Q: What does rev-vdW-DF2 give for AlH3(N(CH3)3)* on Al/Ni-terminated NiAl(110) precovered with 3.2 PF3 nm⁻² (slab area 0.94 × 10⁻¹⁴ cm² per cell)?
A: The shortest bond from adsorbate Al to surface Ni is 2.34 Å, the shortest bond from adsorbate Al to surface Al is 2.62 Å, the shortest bond from adsorbate H to surface Al is 1.82 Å, the shortest bond from adsorbate H to surface Ni is 1.55 Å, the Al-N bond length within the adsorbate is 2.01 Å and the C-N bond length within the adsorbate is 1.49 Å.